crystal; symmetry; theory; formation enthalpy [eV per atom]
cubic GeZrO3; Pm-3m; DFT (LDA); -2.37
NbSSe; R3m; PBE+D3(BJ); -1.02